When a BaNbO3(100) contact on monoclinic HfO2(111) is calculated with r2SCAN+rVV10 with HSE06 band edges (remark: this method failed a lab check: a barrier's change between two metals on one substrate), the electron barrier is 1.03 eV and the hole barrier is 4.64 eV.
We ran r2SCAN with hybrid band edges on amorphous Ga2O3 on GaN (remark: a learned potential made the glass; this method failed a lab check: barrier for electrons) and found that its electron barrier is 0.447 eV. In the lab, the interface of GaN with Ga2O3 shows a conduction band offset of 0.3 eV (Ga2O3's edge is the higher, electron-beam evaporated Ga2O3, XPS).
We ran r2SCAN+rVV10 with HSE06 band edges on a Cu(111) contact on Ba3P2O8(0001) (remark: this method failed a lab check: a barrier's change between two metals on one substrate) and found that its electron barrier is 5.49 eV and its hole barrier is 1.57 eV.
When the interface between Ti and GaP(100) is calculated with r2SCAN with HSE06 band edges (remark: this method failed a lab check: a barrier's change between two contacts on one III–V crystal; this method failed a lab check: a barrier's change between two nitrides or other such compounds on Si or Ge), the electron barrier is 1.06 eV and the hole barrier is 1.18 eV. In experiments on Ti on GaP, the Schottky barrier for electrons is 1.12 eV (300 K, n-type) and the Schottky barrier for holes is 1.03 eV ((110) face, laterally homogeneous, image-force corrected, I/V).